DFT results

Compound; System; Functional; Remark; Result
gas-phase reaction SiEt(OMe)3 → SiH(OMe)3 + C2H4; -; transition-state theory on ωB97M-V//PBE0-D3(BJ); not checked against measurements; "base-10 logarithm of the high-pressure limiting rate constant (in s⁻¹) at 200 °C -26.4; base-10 logarithm of the high-pressure limiting rate constant (in s⁻¹) at 300 °C -19.6; base-10 logarithm of the high-pressure limiting rate constant (in s⁻¹) at 400 °C -14.8"
clean (0001) surface of ruthenium; "reaction Ru(EtCp)(NC4H4) → Ru(EtCp)* + NC4H4* (Ru(EtCp)(NC4H4) = (ethylcyclopentadienyl)(pyrrolyl)ruthenium) at a full inhibitor layer of butanethiol (bound by BuSH → C4H9S* + ½ H2; 5.7 per nm²), 1.57 nm² supercell, gas pressure 10 Pa"; transition-state theory on rev-vdW-DF2//r²SCAN+rVV10; "not checked against measurements; from a constrained structure, not a true saddle; the inhibitors move aside, over an unknown barrier; with estimated vibrations"; base-10 logarithm of the unimolecular rate constant from the adsorbed state in s⁻¹ at 250 °C -44.2